Computed values

LiGaSe2 in I-42d, tetragonal by r2SCAN+rVV10, without spin-orbit coupling, over all directions -> CBM effective mass 0.29 m_e
LiBeGa4As5 in I-4 by r2SCAN, without spin-orbit coupling, over all directions -> CBM effective mass 0.14 m_e
LiZnGa3As4 in P-42m, tetragonal by r2SCAN, without spin-orbit coupling, over all directions -> CBM effective mass 0.06 m_e
rock-salt CaO in Fm-3m, cubic by r2SCAN+rVV10 -> CBM effective mass 0.57 m_e; vs expt.: CaO (phase not stated): electron mass = 0.5 m_e (700 K, Hall mobility)